| crystal | space group | case | theory | remark | substitution energy [eV] |
|---|---|---|---|---|---|
| Co6Hf2ZrSi6 | Fmmm | substitutional bismuth on the silicon site (site 2 of 2), 1 in 18 | DFT-PBEsol | doubtful: two programs disagree under PBEsol | 4.14 |
| BaLa2ZnS5 | I4/mcm | substitutional calcium on the lanthanum site, 1 in 8 | DFT-PBEsol | - | 2.08 |
| copper(I) tetraiodomercurate(II) | P-42m | substitutional gallium on the mercury site, 1 in 4 | r²SCAN+D4 | - | 0.26 |
| CdHgTe2 | I-42d | substitutional lead on the cadmium site, 1 in 8 | r²SCAN+rVV10 | doubtful | 0.87 |
| TiPdGe | P-62m | substitutional cadmium on the germanium site (next to 6 Pd and 3 Ti), 1 in 9 | mBEEF | doubtful: it includes the strain energy of another functional's geometry | 2.10 |
| YSc6GaN8 | Pmm2 | P substituting for N (site 4 of 8), 1 in 16 | PET-MAD-S 1.6 (machine-learned potential) | - | 3.41 |
| SrPtAl6 | P4/mmm | substitutional copper on the platinum site, 1 in 4 | hybrid DFT (HSE06) | - | 2.72 |
| Be4SeTe3 | P-4m2 | substitutional bismuth on the tellurium site (site 1 of 2), 1 in 24 | DFT-PBEsol | doubtful | 2.39 |
| CaPd4P2 | P42/mnm | substitutional scandium on the calcium site, 1 in 4 | N12 | - | -0.16 |
| Fe13Ge3 | Pm-3m | As substituting for Ge, 1 in 6 | DFT-PBEsol | - | 0.16 |
| hP12-tungsten diboride | - | substitutional selenium on the boron site (site 3 of 3), 1 in 32 | PET-MAD-S 1.6 (machine-learned potential) | - | 4.64 |
| Ti6Rh7Al16 | Fm-3m | substitutional zirconium on the titanium site, 1 in 6 | DFT-PBEsol | - | -0.49 |
| GaAl2BAs4 | Pmm2 | substitutional silicon on the gallium site, 1 in 4 | DFT-PBEsol | - | 1.26 |
| PdNiGe | P4/nmm | substitutional magnesium on the palladium site, 1 in 8 | DFT-PBEsol | - | 1.19 |
| Sn3Si13 | Pm | Pb substituting for Sn (site 2 of 3), 1 in 6 | PET-OMat-S (machine-learned potential) | - | 0.77 |
| RhPdCuIn | F-43m | substitutional silver on the rhodium site, 1 in 8 | WC | doubtful: it includes the strain energy of another functional's geometry | 0.58 |
| Hg3ZnTe4 | I-42m | substitutional copper on the mercury site (site 1 of 2), 1 in 12 | DFT-PBEsol | - | 0.50 |
| LaRh2B2N | I4/mmm | substitutional chlorine on the nitrogen site, 1 in 5 | SevenNet-l3i5 (machine-learned potential) | - | 1.12 |
| Sc5Si3 | P63/mcm | Mg substituting for Sc (15-fold site), 1 in 20 | DFT-PBEsol | - | 1.07 |
| Rb2PdHg2Cl8 | C2/m | substitutional sulfur on the chlorine site (1-fold site), 1 in 16 | SevenNet-l3i5+D3(BJ) (machine-learned potential) | - | 1.60 |
| YPd5Si | P4/mmm | substitutional nickel on the palladium site (12-fold site), 1 in 20 | hybrid DFT (HSE06) | - | 1.32 |
| tetragonal BaTiO3 | P4mm | Y substituting for Ba, 1 in 8 | rev-vdW-DF2 | doubtful: it includes the strain energy of another functional's geometry | -0.36 |
| KNaEuNbO5 | P4/nmm | Sn substituting for Nb, 1 in 4 | DFT (r2SCAN) | - | 6.75 |
| rock-salt gallium nitride | Fm-3m | substitutional sodium on the gallium site, 1 in 27 | rev-vdW-DF2 | doubtful: it includes the strain energy of another functional's geometry | 1.54 |